kotulskite (palladium monotelluride) (space group P6₃/mmc) was studied in DFT (r2SCAN), where its intermediate-to-maximum principal plasma frequency ratio equals 0.76, its fraction of incident solar radiation absorbed by a flat surface equals 25 %, its visible light transmittance of a film 10 nm thick equals 35 %, its localized surface plasmon resonance quality factor −ε1/ε2 at 633 nm equals 1.12, its reflectance at 633 nm equals 75 % and its polarization-dependent reflectance difference (633 nm) equals 11 points.
TlTi₅ (space group Cmmm) was studied in DFT (r2SCAN), where its intermediate-to-maximum principal plasma frequency ratio equals 0.68, its fraction of incident solar radiation absorbed by a flat surface equals 41 %, its visible light transmittance of a film 10 nm thick equals 19 %, its localized surface plasmon resonance quality factor −ε1/ε2 at 350 nm equals 0.27, its reflectance at 350 nm equals 52 % and its polarization-dependent reflectance difference (350 nm) equals 11 points.
Within DFT (r2SCAN), AlY₃N₂ (space group P6₃/mmc) is found to have an intermediate-to-maximum principal plasma frequency ratio of 1, a fraction of incident solar radiation absorbed by a flat surface of 52 %, a visible light transmittance of a film 200 nm thick of 0.00 %, a localized surface plasmon resonance quality factor −ε1/ε2 at 555 nm of 0.00, a reflectance at 555 nm of 37 % and a polarization-dependent reflectance difference (555 nm) of 9 points.
AuNb₂Ta₂C₃ (space group P6₃/mmc) was studied in DFT (r2SCAN), where its intermediate-to-maximum principal plasma frequency ratio equals 1, its fraction of incident solar radiation absorbed by a flat surface equals 40 %, its visible light transmittance of a film 10 nm thick equals 20 %, its localized surface plasmon resonance quality factor −ε1/ε2 at 633 nm equals 0.12, its reflectance at 633 nm equals 61 % and its polarization-dependent reflectance difference (633 nm) equals 10 points.
NiMnP (space group Pnma) was studied in DFT (r2SCAN), where its intermediate-to-maximum principal plasma frequency ratio equals 0.79, its fraction of incident solar radiation absorbed by a flat surface equals 48 %, its visible light transmittance of a film 10 nm thick equals 26 %, its localized surface plasmon resonance quality factor −ε1/ε2 at 633 nm equals 0.00, its reflectance at 633 nm equals 48 % and its polarization-dependent reflectance difference (633 nm) equals 5 points.
Within DFT (r2SCAN), AlHf₃C₄ (space group Pm3̄m) is found to have an intermediate-to-maximum principal plasma frequency ratio of 1, a fraction of incident solar radiation absorbed by a flat surface of 46 %, a visible light transmittance of a film 10 nm thick of 41 %, a localized surface plasmon resonance quality factor −ε1/ε2 at 532 nm of 0.00, a reflectance at 532 nm of 39 % and a polarization-dependent reflectance difference (532 nm) of 0 points.
Within DFT (r2SCAN), PdAg2S (space group Cmcm) is found to have an intermediate-to-maximum principal plasma frequency ratio of 0.55, a fraction of incident solar radiation absorbed by a flat surface of 57 %, a visible light transmittance of a film 10 nm thick of 36 %, a localized surface plasmon resonance quality factor −ε1/ε2 at 633 nm of 0.00, a reflectance at 633 nm of 38 % and a polarization-dependent reflectance difference (633 nm) of 13 points.
Within DFT (r2SCAN), Cr₄CaC₄ (space group I4/m) is found to have an intermediate-to-maximum principal plasma frequency ratio of 0.84, a fraction of incident solar radiation absorbed by a flat surface of 50 %, a visible light transmittance of a film 200 nm thick of 0.00 %, a localized surface plasmon resonance quality factor −ε1/ε2 at 555 nm of 0.00, a reflectance at 555 nm of 47 % and a polarization-dependent reflectance difference (555 nm) of 4 points.
Within DFT (r2SCAN), MoNb₈Ti₂ (space group C2/m) is found to have an intermediate-to-maximum principal plasma frequency ratio of 0.96, a fraction of incident solar radiation absorbed by a flat surface of 31 %, a visible light transmittance of a film 200 nm thick of 0.00 %, a localized surface plasmon resonance quality factor −ε1/ε2 at 555 nm of 0.05, a reflectance at 555 nm of 54 % and a polarization-dependent reflectance difference (555 nm) of 0 points.
Cu₂GeTeSe₂ (space group Imm2) was studied in DFT (r2SCAN) (remark: only rough, in a semimetal), where its intermediate-to-maximum principal plasma frequency ratio equals 0.65.
Nb₂ScC₃ (space group P3̄m1) was studied in DFT (r2SCAN), where its intermediate-to-maximum principal plasma frequency ratio equals 0.89, its fraction of incident solar radiation absorbed by a flat surface equals 52 %, its visible light transmittance of a film 10 nm thick equals 36 %, its localized surface plasmon resonance quality factor −ε1/ε2 at 633 nm equals 0.00, its reflectance at 633 nm equals 38 % and its polarization-dependent reflectance difference (633 nm) equals 7 points.
Within DFT (r2SCAN), Pt2MnSi (space group Cmcm) is found to have an intermediate-to-maximum principal plasma frequency ratio of 0.76, a fraction of incident solar radiation absorbed by a flat surface of 49 %, a visible light transmittance of a film 10 nm thick of 25 %, a localized surface plasmon resonance quality factor −ε1/ε2 at 633 nm of 0.00, a reflectance at 633 nm of 49 % and a polarization-dependent reflectance difference (633 nm) of 11 points.